Calculated properties

Co2PtAl (Pmmm), -1.6% biaxial strain in the (100) plane by EAM (force field) => volume per atom 13.0 A^3/atom
monoclinic AlGaO3 by PBE => hole effective mass m_h* harmonically averaged over directions 4.553 m_0
HfGd2O5 (Cmcm, #63) by PBE+U => maximum site-projected spin moment 6.840 μ_B
CoLiCsF4 (P4/mmm, #123), at 1.5 GPa by r2SCAN => cell length a 4.002 Å, unit-cell parameter c 6.759 Å, calculated density 4.214 g cm⁻³, average distance from each atom to its closest neighbor 2.142 Å, shortest Cs–neighbor distance in the first coordination shell 3.176 Å, d_max from Cs to its first coordination shell 3.380 Å